When SrLaZnRuO₆ in No. 7 is calculated with DFT (r2SCAN), the shear modulus is 62 GPa and the Young's modulus is 164 GPa. We ran DFT (r2SCAN) on LaYBi in No. 129 and found that its shear modulus is 28 GPa and its Young's modulus is 71 GPa. We ran DFT (r2SCAN) on La₆Rh₃Pd in No. 146 and found that its shear modulus is 8 GPa and its Young's modulus is 23 GPa. We ran DFT (r2SCAN) on Mg₂Ga₂Se₂S₃ in No. 164 and found that its shear modulus is 19 GPa and its Young's modulus is 47 GPa.